Computed values

[Cr(OH)3(H2O)3] dissolved in water (octahedral, quartet) was studied in B3LYP-D4/C-PCM with no outer waters, where its O–H bond length for the most positively charged H equals 0.972 angstrom, its zero-point energy (ZPE) equals 294.0 kJ mol⁻¹ and its number of atoms directly bonded to the chromium atom equals 6. Within r2SCAN+rVV10//rev-vdW-DF2, the surface reaction cyclo[CCCHCHCH]* → CCHCHCHC* on a TaSi2(10-12) surface terminated by Si (remark: the same calculation in rev-vdW-DF2 missed its lab check; the surface itself rearranges) is found to have an E_a from the adsorbed reactant of 1.41 eV. one Ag atom on free-standing monolayer 1H-TaS2 with one S vacancy in the upper face (at the transition state for passing through) was studied in rev-vdW-DF2, where its z coordinate relative to the sheet's mid-plane equals -0.05 angstrom, its Ag Bader charge equals 0.15 e, its Hirshfeld atomic spin moment, Ag equals 0.00 μB, its total magnetisation equals 0 μB, its nearest-neighbour Ag–S distance equals 2.40 angstrom and its nearest-neighbour Ag–Ta distance equals 2.86 angstrom. the formation of [Mn(C3H4N2)(OH)(H2O)4]⁺ from [Mn(H2O)6]²⁺ and C3H3N2⁻ with release of H2O in aqueous solution (ligand, in any protonation state: imidazole) was studied in r2SCAN-D4/SMD//B3LYP-D4 with 12 explicit outer waters (remark: the same calculation in ωB97M-V/SMD missed its lab check; the method's mean absolute error on like measurements is 1.9 log units), where its base-10 logarithm of the binding constant K at 25 °C equals 10.9. (cyclopentadienyl)tris(dimethylamido)hafnium adsorbed on a full inhibitor layer of 1,3-dimethylimidazol-2-ylidene (bound by IMe → C5H7N2* + ½ H2; 3.4 per nm²), less one molecule per cell, on bare Cu(111) (1.48 nm² cell, gas at 10 Pa) was studied in transition-state theory on rev-vdW-DF2//r2SCAN+rVV10 (remark: not checked against measurements; with estimated vibrations), where its common logarithm of the fraction of sites occupied by the intact molecule at equilibrium at 250 °C, disregarding reactions equals -8.7. Within r2SCAN-D4//ωB97X-D3(BJ), the electron-induced dipolar dissociation of gaseous TiCl2I into Cl⁻ and TiClI⁺ (remark: not checked against measurements) is found to have a reaction threshold energy from thermochemistry at 0 K of 8.83 eV. Mo(CO)6 adsorbed on a full inhibitor layer of 2,2,6,6-tetramethyl-3,5-heptanedione (enol) (bound by Hthd + OH* → C11H19O2* + H2O; 1.4 per nm²) on a-SiO2 slab with 4.1 surface OH per nm² (1.45 nm² cell, gas at 10 Pa) was studied in transition-state theory on optB88-vdW//r2SCAN+rVV10 (remark: not checked against measurements; one patch of a glass that a learned potential made; the reference layer relaxed to a lower form; the slab has a lower form; with estimated vibrations), where its common logarithm of the fraction of sites occupied by the intact molecule at equilibrium at 250 °C, disregarding reactions equals -6.0. Within ωB97M-V/SMD//B3LYP-D4 with 12 explicit outer waters plus a DLPNO-CCSD(T) correction found without them, the ionization of [TiF2(OH)2(H2O)2] in water to its conjugate base [TiF2(OH)3(H2O)]⁻ and H⁺ (remark: the same calculation in ωB97M-V/SMD missed its lab check; the method's mean absolute error on like measurements is 1.9 log units) is found to have a pKa value at 25 °C of 7.6. Al(CH3)Cl on the Al-terminated (001) surface of θ-phase CuAl2 was studied in rev-vdW-DF2 (remark: this method missed its lab check), where its energy of formation from Al(s), CH4(g), HCl(g) and H2(g) equals -1.45 eV. A surface Al atom (bonded to 5 O; 1.2 Å below the adsorbate-free surface's top heavy atom) beside reacted SiI4 (split into I3Si (on Al and O) and I (on Al)) on Al2O3(0001) (α phase, clean surface) (coverage 0.73 per nm²) was studied in PBEsol ΔSCF on r2SCAN+rVV10 geometries (remark: its lab check passed, but had no case like this; its calibration, in a metal, may not carry over; other products may be lower), where its Al 2p3/2 binding energy (referenced to the vacuum level of the adsorbate-free surface, calibrated to one measured line) equals 78.32 eV. Within transition-state theory on optB88-vdW//r2SCAN+rVV10, the reaction [C2H3O2]* + MoO2Cl2 → Cl* + [C2H3O2]MoO2Cl at a full inhibitor layer of acetic acid (bound by AcOH + NH2* → C2H3O2* + NH3; 4.3 per nm²), less one molecule per cell, on amorphous Si3N4 film surface with NH2 and NH site densities of 4.3 and 4.3 nm⁻², respectively (1.16 nm² cell, gas at 10 Pa) (remark: not checked against measurements; from a constrained structure, not a true saddle; its edge-sharing tetrahedra may be unusually reactive; one patch of a glass that a learned potential made; the slab has a lower form; with estimated vibrations) is found to have a log10(r_net / s⁻¹) per site at 250 °C, competing reactions neglected of -6.0, a log10(r_net / s⁻¹) per site at 400 °C, competing reactions neglected of -4.8 and a log10(r_net / s⁻¹) per site at 550 °C, competing reactions neglected of -4.0. CH3CHO* dissociation to CH3CO* + H* at the (111) surface of iridium was studied in rev-vdW-DF2 (remark: this method missed its lab check; the saddle is mainly another motion than the bond's breaking), where its E_a from the adsorbed reactant equals 0.14 eV and its transition-state energy relative to the gas-phase reactant equals -0.78 eV. interstitial H near the interface of SiO2 on Si0.75Ge0.25(110) strained to Si (5.2 Å into the amorphous SiO2 from interface 2, bonded to 1 O at charge +1, bonded to 1 Si at charge -1, Fermi level at the VBM of Si0.75Ge0.25, against H2 molecules) was studied in HISS (remark: one site in one model; not checked against measurements), where its E_form(q = +1) equals 0.73 eV, its E_form(q = 0) equals 2.36 eV and its E_form(q = -1) equals 3.06 eV. WSi2 (C11b), (114)[1-10] symmetric tilt GB, Cl on Si site (substituting on the most open Si site, one solute atom per 0.82 nm²) was studied in r2SCAN (remark: not checked against measurements), where its E_seg relative to a substitutional site in bulk WSi2 (negative if bound) equals -2.09 eV. The Ni_{i} defect in ordered In0.125Al0.875N (Cm) (an ordered alloy) was studied in DD-RSH-CAM, where its nearest-neighbor Ni-N distance (charge state +2) equals 2.02 angstrom, its nearest-neighbor Ni-N distance (charge state +1) equals 1.89 angstrom and its nearest-neighbor Ni-N distance (charge state 0) equals 1.95 angstrom. Within r2SCAN, NiAl (Pm-3m) (under a constant hydrostatic pressure of 8 GPa, in tension along [100], other stresses relaxed, stress and strain counted from the hydrostatic state) is found to have a dilatation at 30% applied strain in tension of 5.8 %, a dilatation at 32.5% applied strain in tension of 6.9 %, a dilatation at 35% applied strain in tension of 8.2 % and a dilatation at 37.5% applied strain in tension of 9.6 %.